Simulation summary

Compound  Space group  Method  Volume [Å³/atom]
MnFePt2  Pmmm  PW91  14